Compound	Space group	Functional	Result
trigonal Hf₃Ta₃Sn₂C₄	P3̄m1	DFT (r2SCAN)	incompressibility 190 GPa
tetragonal Pt₅Cd₃	I4/mmm	DFT (r2SCAN)	net spin moment 0.0 μB per atom